At the DFT (PBEsol) level, Ti substituting for In in ScInN2 [R-3m] (under +1.6% of biaxial strain in the (0001) plane ({111} on the underlying cubic axes), 1 in 7) shows a lattice constant a of 3.300 Å, a lattice constant c of 15.28 Å, a mean distance from the doped site to its 6 nearest neighbours of 2.203 Å and a change in volume per atom of -0.857 %.

According to DFT (PBE), Li₂TaNbS₆ [R3, #146] has a lattice constant a of 6.319 Å, a lattice constant c of 16.93 Å, a density of 4.085 g/cm³, a mean distance to the nearest neighbour of 2.373 Å and a mean distance from Li to its 6 nearest neighbours of 2.595 Å.

According to DFT (PBE), CoAuSi₄ [R3̄m, #166] has a lattice constant a of 3.910 Å, a lattice constant c of 20.86 Å, a density of 6.641 g/cm³, a mean distance to the nearest neighbour of 2.357 Å and a shortest distance between two atoms of 2.282 Å.

According to r2SCAN meta-GGA, Cd substituting for Y in YSc4N5 [I4/mmm] (1 in 5) has a lattice constant a of 3.238 Å, a lattice constant c of 22.97 Å, a mean distance from the doped site to its 6 nearest neighbours of 2.386 Å and a change in volume per atom of -0.580 %.

According to rev-vdW-DF2, P substituting for S (site 1 of 6) in Tl4InNbS6 [Cm] (8.33% P) has a lattice constant a of 21.49 Å, a lattice constant b of 3.988 Å, a lattice constant c of 7.374 Å, a mean distance from the doped site to its nearest neighbour of 2.353 Å and a change in volume per atom of -0.641 %.

According to DFT (PBEsol), N-site C (next to 1 Al and 3 Ga) in GaAlN₂ [P3m1, #156] (substitution level 1/16) has a lattice constant a of 3.146 Å, a lattice constant c of 10.27 Å, a mean distance from the doped site to its 4 nearest neighbours of 1.953 Å and a change in volume per atom of 0.792 %.

According to DFT (PBEsol), In₂GaAs₃ [I4̄m2, #119] has a lattice constant a of 4.204 Å and a lattice constant c of 17.88 Å.

According to r2SCAN meta-GGA, Ru₃Sb [Pm3̄m, #221] has a lattice constant a of 3.923 Å.